Task: estimate the DFT-r2SCAN result for Y2MoO6 in P42/mnm.
Answer: energy separation between the two highest valence bands 0.21 eV

Q: What does r²SCAN+rVV10 give for monoclinic BrI3Pb3S in P21/m?
A: The energy separation between the two highest valence bands is 0.32 eV.

Task: estimate the DFT-r2SCAN result for orthorhombic AlBiS5Sr2 in Cmc21.
Answer: energy separation between the two highest valence bands 0.06 eV

Task: estimate the DFT-r2SCAN result for orthorhombic F5FrPd in Imma.
Answer: energy separation between the two highest valence bands 0.04 eV

Q: What does r²SCAN+rVV10 give for tetragonal As5AuSr8 in I-4?
A: The energy separation between the two highest valence bands is 0.00 eV.

Task: estimate the r²SCAN+rVV10 result for monoclinic BCsP2Rb2 in C2/c.
Answer: energy separation between the two highest valence bands 0.00 eV

Task: estimate the DFT-r2SCAN result for Na2Y3(TeO3)4Cl3 in C2/c.
Answer: energy separation between the two highest valence bands 0.00 eV

Q: What does DFT-r2SCAN give for Li3SmDy2Se6 in C2/m?
A: The energy separation between the two highest valence bands is 0.06 eV.

Task: estimate the DFT-r2SCAN result for orthorhombic HfS5Sc2 in Cmcm.
Answer: energy separation between the two highest valence bands 0.60 eV

Task: estimate the r²SCAN+rVV10 result for Fr2NaHoBr6 in Fm-3m.
Answer: energy separation between the two highest valence bands 0.00 eV

Task: estimate the DFT-r2SCAN result for orthorhombic Cd2O4Pd in Pbam.
Answer: energy separation between the two highest valence bands 0.37 eV

Q: What does r²SCAN+rVV10 give for C15H17IO3 in P-1?
A: The energy separation between the two highest valence bands is 0.03 eV.